{"formula": "tetragonal NbNi₄P₂", "sg": "P4₂/mnm, No. 136", "case": "(001) facet, 7.0 Å film", "xc": "HSE06", "computed band gap [eV]": 0.0}